At the r2SCAN meta-GGA level, La5Co3 (space group P-1) shows an electrons per atom (filled shells, La 5d) of 2.3, a band centre from the Fermi level (filled shells, La 5d) of -1.60 eV, an electrons per atom (filled shells, La 4f) of 0.2, a band centre from the Fermi level (filled shells, La 4f) of -1.30 eV, an electrons per atom (filled shells, Co 3d) of 7.9 and a band centre from the Fermi level (filled shells, Co 3d) of -1.67 eV.
According to r²SCAN+rVV10, C$_{18}$H$_{24}$CuN$_{12}$O$_{10}$V$_2$ (space group P-1) has a net moment of 0.01 μB/atom.
According to r2SCAN meta-GGA, V$_3$Ni$_7$ intermetallic (space group C2/m) has a volume of 11.1 Å³/atom.
At the r2SCAN meta-GGA level, Ba6(Te2O6)(TeO3)2Cl4 (space group C2/m) shows a nearest neighbours (Te–O) of 1.86 Å, a nearest neighbours (Ba–O) of 2.63 Å and a nearest neighbours (Ba–Cl) of 3.23 Å.
At the r2SCAN meta-GGA level, potassium lithium beryllium chloride (KLiBeCl$_4$) (space group P2$_1$/m) shows a volume of 22.8 Å³/atom.
According to r²SCAN+rVV10 shifted to the HSE06 gap, silver indium gallium chloride (AgInGa$_2$Cl$_8$) (space group P-3) has a refractive index at 589 nm (across c) of 1.88 and a refractive index at 589 nm (along c) of 1.87.
According to r²SCAN+rVV10, C$_8$H$_{24}$N$_7$Ta (space group C2/m) has a mean Bader charge (Ta) of 2.69 e, a mean Bader charge (C) of 0.34 e, a mean Bader charge (N) of -0.82 e and a mean Bader charge (H) of 0.01 e.
At the r2SCAN meta-GGA level, tetragonal La₂RuCuC (space group P4/mmm, tetragonal) shows a calculated band gap of 0.00 eV.
According to r2SCAN meta-GGA, CaRh2Bi2 (space group P21/m) has a nearest neighbours (Rh–Bi) of 2.65 Å and a nearest neighbours (Ca–Rh) of 3.02 Å.
At the r2SCAN meta-GGA level, zinc manganese chromium sulfide (ZnMnCrS$_4$) (space group Imma) shows a volume of 18.2 Å³/atom.
At the r2SCAN meta-GGA level, MnAgZn6 (space group P4/mmm) shows a width of hyperbolic range of 0.00 eV and a mean interband ε2 from 800 to 2500 nm of 31.
According to r²SCAN+U, CaMoO$_8$P$_2$ (space group C2/m) has a nearest neighbours (P–O) of 1.50 Å, a nearest neighbours (Mo–O) of 1.96 Å and a nearest neighbours (Ca–O) of 2.33 Å.
At the r²SCAN+rVV10 level, monoclinic LiTlAgCl₃ (space group P2₁/m, monoclinic) shows a distance to the next valence band of 0.00 eV.
According to r²SCAN+rVV10, lithium palladium chloride (LiPdCl$_4$) (space group P2$_1$/c) has an energy of formation of -1.14 eV/atom.
According to r2SCAN meta-GGA, magnesium gallium tantalum nitride (Mg$_2$GaTaN$_4$) (space group Pmn2$_1$) has a mean Bader basin volume (Mg) of 5.2 Å³, a mean Bader basin volume (Ga) of 9.6 Å³, a mean Bader basin volume (Ta) of 11.8 Å³ and a mean Bader basin volume (N) of 17.3 Å³.
According to r2SCAN meta-GGA, Pd4Au5Bi (space group C2/m) has an interband ε2 (3 eV) of 11 and an interband ε2 (5 eV) of 5.6.